Task: estimate the DFT (r2SCAN) result for a (0 0 1)-oriented surface of ordered In$_{0.5}$Al$_{0.5}$Se (C2/c) (9.8 Å slab).
Answer: calculated E$_g$ (direct) 1.798 eV

Task: estimate the AM05 result for Rb$_2$PdH$_4$ (I4/mmm).
Answer: calculated E$_g$ (direct) 2.712 eV

Task: estimate the HSE12 result for a (11-20)-oriented surface of Na$_2$Li$_2$CaBi$_2$ (R-3m) (9.9 Å slab).
Answer: calculated E$_g$ (direct) 1.184 eV

Q: What does hybrid DFT (HSE06) give for LaCoC (P2$_1$/c) (remark: doubtful)?
A: The calculated E$_g$ (direct) is 0.504 eV.

Task: estimate the r2SCAN+rVV10 result for an isolated sheet of AgS$_2$ (Fmmm) (1-layer).
Answer: calculated E$_g$ (direct) 1.096 eV

Task: estimate the TASK result for a (1 1 0)-oriented surface of ordered CdSe$_{0.5}$Te$_{0.5}$ (I-42d) (8.9 Å slab).
Answer: calculated E$_g$ (direct) 2.541 eV

Task: estimate the HSEsol result for a (11-20)-oriented surface of Na$_2$ThP$_2$ (P-3m1) (10.9 Å slab).
Answer: calculated E$_g$ (direct) 1.689 eV

Task: estimate the r2SCAN+D3(BJ) result for a sheet of AlSe (P63mc) (4 layers).
Answer: calculated E$_g$ (direct) 2.767 eV